DFT results

| formula | symmetry | system | theory | result |
|---|---|---|---|---|
| Pt4Zn3Al | I4/mmm | - | r²SCAN+rVV10 | density 14.82 g/cm³; energy above competing phases 1 meV/atom; cohesive energy 4.88 eV/atom; states at Fermi level 0.18 per eV per atom |
| Cu2MgSiTe4 | I-42m | - | r²SCAN+rVV10 | density 5.22 g/cm³; energy above competing phases 25 meV/atom; cohesive energy 3.41 eV/atom |
| Sr8HfTi7O24 | I4mm, no. 107 | - | r²SCAN | density 5.43 g/cm³; energy above competing phases 10 meV/atom; cohesive energy 6.51 eV/atom |
| Hg3Cd8OsSe12 | P1, no. 1 | no spin | r²SCAN+rVV10 | density 6.53 g/cm³; cohesive energy 2.65 eV/atom; states at Fermi level 0.045 per eV per atom |
| RuPb | P213 | - | r²SCAN | density 13.59 g/cm³; energy above competing phases 490 meV/atom; cohesive energy 4.07 eV/atom |
| Fe2Mo3O12 | Pbcn | - | r²SCAN+U | density 3.49 g/cm³; energy above competing phases -12 meV/atom |
| Cs2Se3 | Cmc21, no. 36 | - | r²SCAN+rVV10 | density 4.49 g/cm³; energy above competing phases -35 meV/atom; cohesive energy 2.94 eV/atom |
| FeSi31B16P16 | C2 | - | r²SCAN | density 2.73 g/cm³; energy above competing phases 86 meV/atom; cohesive energy 4.90 eV/atom |
| CaBi2Te4 | R-3m, no. 166 | - | vdW-DF-cx | density 6.87 g/cm³; energy above competing phases 23 meV/atom |
| YCBr | C2/m | - | rev-vdW-DF2 | density 4.69 g/cm³; energy above competing phases -9 meV/atom; states at Fermi level 0.27 per eV per atom |
| La5Bi2O12 | C2/m | - | r²SCAN | density 6.84 g/cm³; energy above competing phases 83 meV/atom; cohesive energy 5.86 eV/atom; states at Fermi level 0.12 per eV per atom |
| Ca16Al24Cr3MoO64 | I-4 | - | r²SCAN | density 2.65 g/cm³; energy above competing phases 25 meV/atom; cohesive energy 6.08 eV/atom |
| Zr6CoSb2 | P-62m, no. 189 | - | r²SCAN | density 7.38 g/cm³; energy above competing phases -34 meV/atom; cohesive energy 5.49 eV/atom; states at Fermi level 0.66 per eV per atom |
| Ta4VSi3 | I4/mcm | - | r²SCAN | density 11.78 g/cm³; energy above competing phases 43 meV/atom; cohesive energy 6.96 eV/atom; states at Fermi level 0.42 per eV per atom |
| hafnium ditelluride | P-3m1, no. 164 | - | vdW-DF-cx | density 8.29 g/cm³; energy above competing phases -81 meV/atom; states at Fermi level 0.30 per eV per atom |
| LiNdO2 | P21/c | - | HSE | density 6.18 g/cm³; energy above competing phases 8 meV/atom |